Computed values

SiC [F-43m, #216], in tension along [210], other stresses relaxed by HSE06 on r2SCAN geometries (remark: on a coarse k-mesh that may miss the band edges) -> band gap at the r2SCAN maximum stress 0.00 eV
boundary diffusion of Ag in hcp Ru along the (10-11)[1-210] symmetric tilt boundary by RPBE (remark: the same calculation in r2SCAN missed its lab check) -> Q = E_f + E_m along [1-210] (E_f = 0 if no defect must form) 3.38 eV, Q = E_f + E_m along [10-1-2] (E_f = 0 if no defect must form) 3.97 eV, minimum activation energy over directions, referenced to bulk diffusion -1.06 eV, activation energy of the triple product sδD_gb minus that of bulk diffusion (easiest direction) -1.37 eV
initially bare Rh(100), after adsorbing 0.9 Br per nm², reaction 1/2 Br2(g) → Br(surface), 1.15 nm² cell by rev-vdW-DF2//r2SCAN+rVV10 (remark: r2SCAN+rVV10 missed its lab check) -> mean differential reaction energy over the range from zero to this coverage -2.46 eV
Ti replacing Si at a (101) twin boundary in NiSi (MnP-type), 1.98 solute atoms per nm² by PBEsol + Landauer transport (remark: the same calculation in r2SCAN missed its lab check on pure metals' clean boundaries; a lower structure may exist; may not be converged) -> ΔRA relative to the clean boundary 0.46 fΩ m², ASR (area-specific resistance) 2.07 fΩ m², 1 − T̄ (T̄ = mean electron transmission probability) 56.7 %, Landauer–Büttiker conductance per unit area 0.2739 ×10¹⁵ S/m²
one Na atom adsorbed on clean p(2×2)-reconstructed Ge(100) with asymmetric dimers by DFT (PBEsol) (remark: the same calculation in r2SCAN+rVV10 missed its lab check on metal adatoms; it lies within the top layers, so is no ordinary adatom) -> energy of adsorption from the free atom (negative for stable adsorption) -2.069 eV
monolayer AlGaSe3 in the α-In2Se3 structure with atomic sequence Se–Al–Se–Ga–Se from bottom to top, relaxed from a polar start, fourfold metal below and sixfold above by DFT (PBEsol) (remark: not checked against measurements; another form is lower than the polar one) -> lattice parameter a 3.763 Å, distance between the top and bottom atomic planes 6.29 Å, Δz of the middle anion above the metals' average 0.355 Å, 2D polarization P_z (+z upward, normal to the layers) -11.46 pC/m, ΔV (vacuum above minus vacuum below) -1.294 V
amorphous indium gallium zinc oxide with an atomic ratio of In:Ga:Zn = 3:2:1, In atom (bonded to 5 O; 3.52 Å from the defect) at interstitial H (charge +1; as a hydroxyl; nearest metals In at 2.5 Å, In at 2.5 Å, In at 2.6 Å, In at 3.1 Å and Ga at 3.3 Å) by r2SCAN meta-GGA (remark: not checked against measurements; a learned potential made the glass; without the cell's charged background, about 0.2 eV higher per unit of positive charge; with the core hole its sign may differ) -> initial-state In 1s core-level shift (CLS) from the mean In binding energy in the defect-free film 0.46 eV, initial-state In 1s core-level binding energy shift relative to the same atom in the defect-free structure 0.01 eV
Ge4SeS3 [P-1, #2], Ba-on-Ge substitution (Ba_Ge), an ordered alloy, on the 2i site with 3 S neighbours at a mean 2.44 Å by r2SCAN+rVV10 -> Bader charge of the Ba atom in charge state 0 1.42 e
interstitial Pb impurity in hydrogenated silicon nitride dielectric (amorphous SiN:H, [H] = 20 at.%), charge 0, mean over cells by DD-PBE0 on r2SCAN geometries (remark: not checked against measurements; the glass is a bond-switching model; a saddle is unconfirmed; the guest binds to a flaw of the glass in some cells; a lower path may be missing) -> overall barrier to travel 10 Å from the most stable position 3.43 eV
ferroelectric orthorhombic HfO2, F-H pair (F_O–H_i), charge -1, spin 1/2, on the O site with 3 Hf at a mean 2.10 Å, about C1 symmetry, nucleus: O with 3 Hf at 2.07 to 2.15 Å, 2.07 Å from the atom with the most spin by HSE06 hybrid DFT (remark: this charge is never the stable one; the electron may be partly the host's own) -> ¹⁷O hyperfine coupling (A_xx + A_yy + A_zz)/3 -10.9 MHz, axial component of the ¹⁷O hyperfine tensor, (A∥ − A_iso)/2 -5.35 MHz, ¹⁷O nuclear quadrupole coupling e²Qq/h 1.93 MHz, asymmetry parameter η 0.45, local spin population from Voronoi analysis 0.068 electrons, s-orbital spin population in the atom's PAW sphere 0.001 electrons
initially bare tetragonal SrTiO3(001), TiO2-ended, after replacing 9.9 O per nm² by S, 1.21 nm² cell by HSE06//r2SCAN+rVV10 (remark: a rebuilt layer, which a real surface needn't reach) -> valence band edge of the top half of the slab, referenced to the vacuum level -7.03 eV, LUMO level of the upper half of the slab relative to vacuum -4.21 eV
a-ZnSnO3, reaction Zn-O + H2 → Zn-H + H-O of one molecule with one Zn-O bond, at one 2 Å bond picked for a low transition state, with the attacked Zn bonded to 4 O, and the leaving O to 1 Zn and 2 Sn at angles of 102° and 117° to the bond, at the transition state by r2SCAN+rVV10 (remark: a learned potential made the glass; other bonds change too; reducing the cations instead may be far more favourable) -> imaginary normal-mode frequency with the remainder of the glass matrix immobilized 605 1/cm, Zn–O distance (attacked atom to leaving atom) 2.96 Å, distance between the attacked Zn and the attacking H of the molecule 1.67 Å, interatomic distance between the reacting molecule's attacking H and the migrating H 0.93 Å, distance d(O–H) between the leaving and transferred atoms 1.33 Å
pristine Mo(110) slab, band of the bend of CH bonded to two C and Co (mixed with the C-C stretch of CH bonded to two C and Co; the highest in wavenumber of 6 such; 2 modes per cell) at the reacting site after the step CoCp(CO)2 → Co(C5H5)(CO)* + CO*, 1.1 nm² cell by DFT (PBEsol) (remark: not checked against measurements; the product may have lower forms) -> IR intensity per cell from the dynamic dipole normal to the surface 0.8 km/mol
gallium zinc oxide (amorphous, 1 Ga per 2 Zn), O atom (bonded to 2 Ga and 2 Zn; 3.36 Å from the defect) at an O vacancy (charge 0; the missing O was bonded to 2 Ga and 1 Zn; nearest metals Zn at 1.5 Å, Ga at 1.9 Å, Ga at 2.4 Å, Zn at 3.2 Å and Zn at 3.4 Å) by r2SCAN meta-GGA (remark: not checked against measurements; a learned potential made the glass; with the core hole its sign may differ) -> initial-state O 1s core-level shift (CLS) from the mean O binding energy in the defect-free film 0.83 eV, initial-state O 1s core-level binding energy shift relative to the same atom in the defect-free structure 0.02 eV
missing O atom with H added, near the boundary of amorphous ZrO2 on amorphous SiO2, 1.2 Å into the amorphous ZrO2 from interface 1 by HISS (remark: one site in one model; not checked against measurements) -> H binding energy at fixed charge state q = +1 (free-atom reference, positive = bound) 3.57 eV, dissociation energy for release of a free H atom, E_F = E_CBM of a-ZrO2 2.05 eV
reaction SiH3N(CH3)2* → N(CH3)2* + SiH3* on Ru/Si-terminated CsCl-type RuSi(110) precovered with 12.3 O per nm², 0.97 nm² cell by harmonic transition-state theory on r2SCAN+rVV10//rev-vdW-DF2 (remark: the same calculation in rev-vdW-DF2 missed its lab check on clean surfaces' barriers; the surface itself rearranges; counts from the reactant's rearranged layer; the top may be too high, as its layer is in a higher form than the reactant's; the search may have missed a lower arrangement of the layer; may include a further rebuilding of the surface; may be too fast, as any rise to the separated fragments isn't counted) -> log10 γ (reaction probability per gas-phase collision with the surface, no blocking by the layer, 300 °C) -22.6